DFT results

CuPdRhSe4 (Imma) by DFT (r2SCAN) -> interband part of Im ε(ω) at a photon energy of 3 eV 11, interband part of Im ε(ω) at a photon energy of 5 eV 4.9
Ru5Si2ZnZr2 (P4/mbm, no. 127) by DFT (r2SCAN) -> interband part of Im ε(ω) at a photon energy of 0.5 eV 47, interband part of Im ε(ω) at a photon energy of 0.75 eV 19, interband part of Im ε(ω) at a photon energy of 1 eV 15, interband part of Im ε(ω) at a photon energy of 1.25 eV 22, interband part of Im ε(ω) at a photon energy of 1.5 eV 24, interband part of Im ε(ω) at a photon energy of 2 eV 24
AgCa2Pd2 (Immm, no. 71) by DFT (r2SCAN) -> interband part of Im ε(ω) at a photon energy of 0.5 eV 24, interband part of Im ε(ω) at a photon energy of 0.75 eV 33, interband part of Im ε(ω) at a photon energy of 1 eV 23, interband part of Im ε(ω) at a photon energy of 1.25 eV 15, interband part of Im ε(ω) at a photon energy of 1.5 eV 12, interband part of Im ε(ω) at a photon energy of 2 eV 11
Ti4Ru3Cu (Pmmm) by DFT (r2SCAN) -> interband part of Im ε(ω) at a photon energy of 0.5 eV 37, interband part of Im ε(ω) at a photon energy of 0.75 eV 29, interband part of Im ε(ω) at a photon energy of 1 eV 26, interband part of Im ε(ω) at a photon energy of 1.25 eV 29, interband part of Im ε(ω) at a photon energy of 1.5 eV 30, interband part of Im ε(ω) at a photon energy of 2 eV 24
AgSbTe (C2/m, no. 12) by r2SCAN+rVV10 -> interband part of Im ε(ω) at a photon energy of 3 eV 20, interband part of Im ε(ω) at a photon energy of 5 eV 7.0
HfNb2AlC2 (P63/mmc) by DFT (r2SCAN) -> interband part of Im ε(ω) at a photon energy of 3 eV 20, interband part of Im ε(ω) at a photon energy of 5 eV 12
Li2SiZn (P6_3/mmc, no. 194) by DFT (r2SCAN) -> interband part of Im ε(ω) at a photon energy of 0.5 eV 1.8, interband part of Im ε(ω) at a photon energy of 0.75 eV 0.54, interband part of Im ε(ω) at a photon energy of 1 eV 0.24, interband part of Im ε(ω) at a photon energy of 1.25 eV 1.5, interband part of Im ε(ω) at a photon energy of 1.5 eV 3.3, interband part of Im ε(ω) at a photon energy of 2 eV 4.8
AuCuPd3 (C2/c, no. 15) by DFT (r2SCAN) -> interband part of Im ε(ω) at a photon energy of 3 eV 11, interband part of Im ε(ω) at a photon energy of 5 eV 5.2
La5Au4Zn (P4/mmm) by DFT (r2SCAN) -> interband part of Im ε(ω) at a photon energy of 3 eV 4.6, interband part of Im ε(ω) at a photon energy of 5 eV 9.1
Ga2Mg3Y2 (C2/m, no. 12) by DFT (r2SCAN) -> interband part of Im ε(ω) at a photon energy of 3 eV 11, interband part of Im ε(ω) at a photon energy of 5 eV 6.1
CoFeP (P4/nmm, no. 129) by DFT (r2SCAN) -> interband part of Im ε(ω) at a photon energy of 0.5 eV 41, interband part of Im ε(ω) at a photon energy of 0.75 eV 27, interband part of Im ε(ω) at a photon energy of 1 eV 24, interband part of Im ε(ω) at a photon energy of 1.25 eV 28, interband part of Im ε(ω) at a photon energy of 1.5 eV 35, interband part of Im ε(ω) at a photon energy of 2 eV 27
Ga4Ir3La2Ni (P-4m2, no. 115) by DFT (r2SCAN) -> interband part of Im ε(ω) at a photon energy of 0.5 eV 76, interband part of Im ε(ω) at a photon energy of 0.75 eV 52, interband part of Im ε(ω) at a photon energy of 1 eV 33, interband part of Im ε(ω) at a photon energy of 1.25 eV 24, interband part of Im ε(ω) at a photon energy of 1.5 eV 23, interband part of Im ε(ω) at a photon energy of 2 eV 18
V4InC3 (P63/mmc) by DFT (r2SCAN) -> interband part of Im ε(ω) at a photon energy of 3 eV 18, interband part of Im ε(ω) at a photon energy of 5 eV 14
AgGa2Pd2Y (P-3m1, no. 164) by DFT (r2SCAN) -> interband part of Im ε(ω) at a photon energy of 0.5 eV 58, interband part of Im ε(ω) at a photon energy of 0.75 eV 36, interband part of Im ε(ω) at a photon energy of 1 eV 22, interband part of Im ε(ω) at a photon energy of 1.25 eV 19, interband part of Im ε(ω) at a photon energy of 1.5 eV 16, interband part of Im ε(ω) at a photon energy of 2 eV 10
Ge2Nb2V (P4/mbm, no. 127) by DFT (r2SCAN) -> interband part of Im ε(ω) at a photon energy of 3 eV 14, interband part of Im ε(ω) at a photon energy of 5 eV 12
Au6La2Sn (P-3m1, no. 164) by DFT (r2SCAN) -> interband part of Im ε(ω) at a photon energy of 0.5 eV 105, interband part of Im ε(ω) at a photon energy of 0.75 eV 68, interband part of Im ε(ω) at a photon energy of 1 eV 43, interband part of Im ε(ω) at a photon energy of 1.25 eV 29, interband part of Im ε(ω) at a photon energy of 1.5 eV 22, interband part of Im ε(ω) at a photon energy of 2 eV 18
C2TbW (Pnma, no. 62) by DFT (r2SCAN) -> interband part of Im ε(ω) at a photon energy of 0.5 eV 54, interband part of Im ε(ω) at a photon energy of 0.75 eV 38, interband part of Im ε(ω) at a photon energy of 1 eV 22, interband part of Im ε(ω) at a photon energy of 1.25 eV 12, interband part of Im ε(ω) at a photon energy of 1.5 eV 13, interband part of Im ε(ω) at a photon energy of 2 eV 18
La4PtPS2 (P2/m) by r2SCAN+rVV10 -> interband part of Im ε(ω) at a photon energy of 0.5 eV 38, interband part of Im ε(ω) at a photon energy of 0.75 eV 23, interband part of Im ε(ω) at a photon energy of 1 eV 14, interband part of Im ε(ω) at a photon energy of 1.25 eV 9.1, interband part of Im ε(ω) at a photon energy of 1.5 eV 7.6, interband part of Im ε(ω) at a photon energy of 2 eV 3.1
Mn2NiS4 (Fd-3m, no. 227) by DFT (r2SCAN) -> interband part of Im ε(ω) at a photon energy of 0.5 eV 40, interband part of Im ε(ω) at a photon energy of 0.75 eV 31, interband part of Im ε(ω) at a photon energy of 1 eV 21, interband part of Im ε(ω) at a photon energy of 1.25 eV 15, interband part of Im ε(ω) at a photon energy of 1.5 eV 11, interband part of Im ε(ω) at a photon energy of 2 eV 7.8
BaP2Pt (P2/m, no. 10) by DFT (r2SCAN) -> interband part of Im ε(ω) at a photon energy of 3 eV 9.0, interband part of Im ε(ω) at a photon energy of 5 eV 7.9
PPdZr (P-62m, no. 189) by DFT (r2SCAN) -> interband part of Im ε(ω) at a photon energy of 3 eV 14, interband part of Im ε(ω) at a photon energy of 5 eV 9.7
Co7Pd (Fm-3m, no. 225) by DFT (r2SCAN) -> interband part of Im ε(ω) at a photon energy of 3 eV 16, interband part of Im ε(ω) at a photon energy of 5 eV 5.3
CuPd2Zn (P4/mmm, no. 123) by DFT (r2SCAN) -> interband part of Im ε(ω) at a photon energy of 0.5 eV 23, interband part of Im ε(ω) at a photon energy of 0.75 eV 28, interband part of Im ε(ω) at a photon energy of 1 eV 31, interband part of Im ε(ω) at a photon energy of 1.25 eV 30, interband part of Im ε(ω) at a photon energy of 1.5 eV 25, interband part of Im ε(ω) at a photon energy of 2 eV 17
La5RuGe2 (Pbam) by DFT (r2SCAN) -> interband part of Im ε(ω) at a photon energy of 3 eV 16, interband part of Im ε(ω) at a photon energy of 5 eV 10